Simulation summary

w-aluminium nitride, Ca_Al-Zn_Al, charge -1, spin 1/2, about Cs symmetry, nucleus: N with 3 Al at 1.84 to 1.86 Å and 1 Zn at 1.99 Å, 3.08 Å from the atom with the most spin, mean of 2 alike by HSE06 -> smallest-magnitude principal value of the ¹⁴N hyperfine tensor 0.12 MHz, intermediate-magnitude principal value of the ¹⁴N hyperfine tensor 0.18 MHz, ¹⁴N hyperfine A-tensor eigenvalue with the largest absolute value 4.77 MHz, core spin-polarisation contribution to the ¹⁴N Fermi contact term -1.38 MHz
wurtzite ZnO (P63mc), Ag on Zn's site next to N on O's site, charge +2, spin 1, about Cs symmetry, nucleus: N with 1 O at 1.26 Å, 1 Zn at 2.05 Å and 1 Ag at 2.13 Å, part of the defect and with the most spin by HSE06 -> smallest-magnitude principal value of the ¹⁴N hyperfine tensor -13.1 MHz, intermediate-magnitude principal value of the ¹⁴N hyperfine tensor 26.8 MHz, ¹⁴N hyperfine A-tensor eigenvalue with the largest absolute value 46.8 MHz, core spin-polarisation contribution to the ¹⁴N Fermi contact term -32.1 MHz